First-principles data

FePd8 in I4/mmm, spins alternating (001) planes by PBEsol => net magnetic moment 0.00 μB/atom
Cu3As2O8 in P-1, -0.75% uniaxial strain along [100] by r²SCAN (remark: not the ground state) => net magnetic moment 0.23 μB/atom
Au1 Hg1 Ni10 in C2/m, no. 12, shear strain of +6.75% between the [010] and [100] directions by HSE06 (remark: doubtful: the cell isn't fully relaxed) => net magnetic moment 0.73 μB/atom
Cu1 Np1 O1 P1 in P4/nmm, no. 129, [001] axis strained by +2.4%, remaining dimensions unchanged by PBEsol => net magnetic moment 0.77 μB/atom
Au5 Fe2 Si1 in Pbam, no. 55 by HSE06 (remark: not the ground state) => net magnetic moment 0.83 μB/atom
Fe2 Ni3 Pd3 in Pmmm, no. 47, ε_biax = -3% in the (001) plane by HISS => net magnetic moment 1.25 μB/atom
Ca2 Cl6 Mn1 in R-3, no. 148 by r2SCAN+rVV10 => net magnetic moment 0.56 μB/atom
Pb1 S3 V1 in Cmc21, no. 36 by HSE03 => net magnetic moment 0.20 μB/atom